compound	symmetry	case	method	remark	substitution energy [eV]
As2 Au3 K3	#166	magnesium at the gold position (MgAu), 1 in 12	HSE06 hybrid DFT	doubtful: it includes the strain energy of another functional's geometry	0.44
Mg1 Pd14 Sb1	#123	cadmium at the palladium position (CdPd) (site 1 of 5), 1 in 28	DFT (PBEsol)	-	-0.96
Ba3 Cr2 S6	#167	cesium at the barium position (CsBa), 1 in 12	HSE06 hybrid DFT	not the ground state; doubtful: it includes the strain energy of another functional's geometry	3.72
As3 Cu1 Sn2	#9	sulfur at the arsenic position (SAs) (site 2 of 3), 1 in 18	HSE06 hybrid DFT	doubtful: it includes the strain energy of another functional's geometry	0.34